At the MACE-MPA-0 (machine-learned potential) level, In3SiCP2N in Pm shows an elastic Debye temperature of 308.5 K.